r2SCAN gives N on O's site next to Si on Hf's site in monoclinic HfO2 (P21/c) (charge -1, on the O site with 4 Hf at 2.14 to 2.25 Å) (remark: such values missed their lab check, which had only other elements; the frozen core may make Hf's shifts 10 to 20% too large) an initial-state Hf 4f BE shift vs. pristine bulk (one atom, 2.5 Å from defect center) of -0.31 eV, an initial-state Hf 4f BE shift vs. pristine bulk (one atom, 2.7 Å from defect center) of -0.27 eV, an initial-state Hf 4f BE shift vs. pristine bulk (one atom, 2.8 Å from defect center) of -0.35 eV, an initial-state Hf 4f BE shift vs. pristine bulk (one atom, 3.5 Å from defect center) of -0.15 eV, an initial-state Hf 4f BE shift vs. pristine bulk (one atom, 3.9 Å from defect center) of -0.44 eV and an initial-state Hf 4f BE shift vs. pristine bulk (one atom, 4.1 Å from defect center) of -0.45 eV.
r2SCAN gives Sb on Hf's site in HfZrO4 (Pc) (polar orthorhombic phase, Hf and Zr in alternate (001) planes, charge +1) (remark: such values missed their lab check, which had only other elements; the frozen core may make Hf's shifts 10 to 20% too large) an initial-state Hf 4f BE shift vs. pristine bulk (one atom, 3.5 Å from defect center) of 0.19 eV.